First-principles data

According to HSE06//r2SCAN+rVV10, Si(100)-(2×1), with one OH and one H on each dimer, and every OH on the same side of the row, after replacing 3.4 OH per nm² by F (1.18 nm² cell) (remark: r2SCAN+rVV10 missed its lab check on level shifts) has a highest occupied level of the slab (relative to vacuum) of -6.25 eV and a lowest unoccupied level of the slab (relative to vacuum) of -4.47 eV.